crystal & system & method & remark & Bader charge of the reacting Cu atom at the transition state [e] & Bader charge of the reacting Hf atom at the transition state [e] \\
\hline
clean (111) facet of Cu & reaction HfCp(NMe2)3 → Hf(NMe2)3* + C5H5* (HfCp(NMe2)3 = (cyclopentadienyl)tris(dimethylamido)hafnium), 0.88 nm² cell & r²SCAN+rVV10 & crowded by its periodic images & 0.10 & 2.26 \\